DFT results

| Compound | Space group | System | Functional | Length of the most stretched Co–Co bond at 14% shear strain [Å] | Length of the most stretched Co–Co bond at 14.9% shear strain [Å] | Length of the most stretched Co–Co bond at 15.8% shear strain [Å] | Length of the most stretched Co–Co bond at 17.5% shear strain [Å] |
|---|---|---|---|---|---|---|---|
| hexagonal Co | P63/mmc | under (11-22)[-1-123] shear, all other stress components relaxed | GGA-PBEsol | 2.656 | 2.674 | 2.694 | 2.737 |